First-principles data

HSE06 on r2SCAN geometries gives cubic SrTiO₃ (Pm-3m) containing 1.0×10²¹ cm⁻³ substitutional Nb on Ti sites (6.25% site fraction) (periodic array of neutral dopants, at the undoped r2SCAN lattice, no spin-orbit coupling) (remark: not checked against measurements; forms that distort the whole host were lower) an EF − EC of 0.186 eV. TASK on r2SCAN geometries gives AlSb:Se (F-43m, [Se] = 1.1×10²¹ cm⁻³, 6.25% of the Sb sublattice) (periodic array of neutral dopants, at the undoped r2SCAN+rVV10 lattice, no spin-orbit coupling) (remark: not checked against measurements) an EF − EC (rigid-band approximation, undoped host at the same electron concentration) of 0.289 eV and a Fermi-level density of states N(EF) for the same number of electrons in rigid host bands of 6e+21 per eV per cm³. DFT-r2SCAN predicts that Ia-3 In₂O₃ with 4.8×10²⁰ Ge atoms/cm³ occupying 1.56% of the In positions (periodic array of neutral dopants, site beside 6 O, at the undoped r2SCAN lattice, site symmetry -3, no spin-orbit coupling) (remark: not checked against measurements; another form is close in energy, and other methods may prefer it) has an EF − EC (rigid-band approximation, undoped host at the same electron concentration) of 0.845 eV and a Fermi-level density of states N(EF) for the same number of electrons in rigid host bands of 1.1e+21 per eV per cm³. LAK on r2SCAN geometries gives Se-doped 3C-SiC (F-43m) with 3.12% of the C sites substituted (1.5×10²¹ cm⁻³) (periodic array of neutral dopants, at the undoped r2SCAN lattice, no spin-orbit coupling) (remark: not checked against measurements) an EF − EC (rigid-band approximation, undoped host at the same electron concentration) of 0.940 eV and a Fermi-level density of states N(EF) for the same number of electrons in rigid host bands of 5.6e+21 per eV per cm³.